First-principles data

At the r²SCAN+D3(BJ) level, rhombohedral Mg2La3Al7 in R-3m shows a density of states within about 0.4 eV of the Fermi energy of 0.402 states/eV per atom.

At the rev-vdW-DF2 level, a Mn-on-Ta substitution in monoclinic Ta2WGe3Si3 in C2 (1 of 6 replaced) shows a density of states within about 0.4 eV of the Fermi energy of 0.329 states/eV per atom.

According to hybrid DFT (HSE06), a Cu-on-Ag substitution in tetragonal BeAg2SnTe4 in I-42m (1 of 8 replaced) (remark: doubtful: the average over energy may be far from the value at the Fermi level itself, and can even change the other way) has a density of states within about 0.4 eV of the Fermi energy of 0.065 states/eV per atom.

According to SCAN+rVV10, monoclinic LaScI2Br2 in Pm has a density of states within about 0.4 eV of the Fermi energy of 0.644 states/eV per atom and a mixing energy relative to ScIBr and LaIBr in the P21/m structure of 15.77 meV per atom.

According to SCAN, an I-on-Te substitution (next to 1 Nb and 2 W) in orthorhombic NbW2MoTe8 in Pmm2 (1 of 16 replaced) (remark: doubtful: the average over energy may be far from the value at the Fermi level itself, and can even change the other way) has a density of states within about 0.4 eV of the Fermi energy of 0.249 states/eV per atom.

According to v2-sregTM, a Ge-on-Ga substitution in hexagonal Hf4AuGaN2 in P-6m2 (1 of 4 replaced) has a density of states within about 0.4 eV of the Fermi energy of 0.357 states/eV per atom.

At the DFT (r2SCAN) level, an O-on-N substitution (site 2 of 6) in monoclinic Hf6ZrCN6 in Cm (1 of 18 replaced) shows a density of states within about 0.4 eV of the Fermi energy of 0.270 states/eV per atom.

At the DFT (r2SCAN) level, a neutral Sb-site vacancy (5-fold site) in tetragonal HfSb2 in P4/nmm (24-atom simulation cell) shows a density of states within about 0.4 eV of the Fermi energy of 0.369 states/eV per atom.

According to DFT (LDA), a Zr-on-Ta substitution in monoclinic TaMoAs4 in Cm (1 of 6 replaced) has a density of states within about 0.4 eV of the Fermi energy of 0.415 states/eV per atom.

According to DFT (LDA), a Ca-on-Zr substitution (8-fold site) in Mn5Si3-type Zr5Si3 in P63/mcm (dopant: Ca, 10%) has a density of states within about 0.4 eV of the Fermi energy of 0.632 states/eV per atom.

At the BEEF-vdW level, tetragonal BaAuPb6 in P4/mmm shows a density of states within about 0.4 eV of the Fermi energy of 0.413 states/eV per atom.

At the DFT (r2SCAN) level, a neutral Zr vacancy (site 2 of 2) in ZrMoN2 in R-3 (48-atom cell) shows a density of states within about 0.4 eV of the Fermi energy of 0.339 states/eV per atom.

According to hybrid DFT (HSE06), a Pb-on-vanadium substitution in L12 VPd3 (1 of 8 replaced) (remark: not the ground state; doubtful: the run may have ended in a false, metastable or unconverged electronic or spin state) has a density of states within about 0.4 eV of the Fermi energy of 0.422 states/eV per atom, a DOS spin polarization near EF of 24.30 %, a net spin magnetization integrated over the cell of 12.43 μ_B and a largest atomic spin magnetic moment of 2.042 μ_B.

At the BLYP level, cubic Sr2HfAlO6 in Fm-3m shows a density of states within about 0.4 eV of the Fermi energy of 0.505 states/eV per atom.

At the DFT (r2SCAN) level, a Sc-on-Ta substitution in hexagonal Ta2RhAl3 in P63/mmc (1 of 12 replaced) shows a density of states within about 0.4 eV of the Fermi energy of 0.576 states/eV per atom.

At the GFN1-xTB (tight binding) level, HfZr7S4 in Cmc21 (far pair) shows a density of states within about 0.4 eV of the Fermi energy of 4.094 states/eV per atom and a defect pairing energy (negative when pairing is favourable) of -1.446 eV.

At the r²SCAN+rVV10 level, a Zn-on-Ni substitution (site 3 of 4) in monoclinic CaY3Ni8 in Cm (1 of 24 replaced) shows a density of states within about 0.4 eV of the Fermi energy of 0.696 states/eV per atom.

At the rev-vdW-DF2 level, trigonal HfZrC in P3m1 shows a density of states within about 0.4 eV of the Fermi energy of 0.790 states/eV per atom.

At the SCAN level, a neutral W-on-V antisite in V2WB6 in P6/mmm (27-atom cell) shows a density of states within about 0.4 eV of the Fermi energy of 0.415 states/eV per atom.

At the r²SCAN+SOC level, tetragonal BaLaCuO4 in I4mm shows a density of states within about 0.4 eV of the Fermi energy of 0.259 states/eV per atom.

According to DFT (LDA), a neutral Ge-site vacancy in tetragonal CaGeN in P4/nmm (24-atom simulation cell) has a density of states within about 0.4 eV of the Fermi energy of 0.204 states/eV per atom.

According to DFT (r2SCAN), hexagonal Zr6GaBi2 in P-62m has a density of states within about 0.4 eV of the Fermi energy of 0.423 states/eV per atom, a Hill-averaged shear modulus GH of 55.07 GPa, an aggregate Young's modulus Y (VRH) of 141.1 GPa, an elastic stiffness constant C11 of 189.2 GPa, an elastic stiffness constant C12 of 80.81 GPa and an elastic stiffness constant C13 of 74.18 GPa.

According to hybrid DFT (HSE06), a K-on-Sr substitution in tetragonal Sr2Pt3Ga4Sn in P-4m2 (1 of 8 replaced) has a density of states within about 0.4 eV of the Fermi energy of 0.389 states/eV per atom.

According to vdW-DF3-opt1, La2Pt2SbP in P3m1 has a density of states within about 0.4 eV of the Fermi energy of 0.418 states/eV per atom.